Calculated properties

When Mo2 O6 V1 [#136] is calculated with r2SCAN+U, the largest atomic moment is 1.14 μB, the magnetisation is 0.59 T, the size of the spin polarisation at Fermi level is 100 % and the lead of parallel spins over the best other order is 17 meV per magnetic atom.
We ran r2SCAN on Cr2 Ir3 Mn2 Pt1 [#115] and found that its largest atomic moment is 3.47 μB, its magnetisation is 0.17 T, its size of the spin polarisation at Fermi level is 24 % and its lead of parallel spins over the best other order is -379 meV per magnetic atom.
We ran r2SCAN on Ca1 Co3 Nd1 [#36] (remark: 4f moments left out) and found that its largest atomic moment is 1.69 μB, its magnetisation is 0.00 T, its size of the spin polarisation at Fermi level is 0.00 % and its lead of parallel spins over the best other order is -41.1 meV per magnetic atom.
We ran r2SCAN on Mn4Fe3Se8 [P-3m1] and found that its largest atomic moment is 4.22 μB, its magnetisation is 0.24 T, its size of the spin polarisation at Fermi level is 100 % and its lead of parallel spins over the best other order is -192 meV per magnetic atom.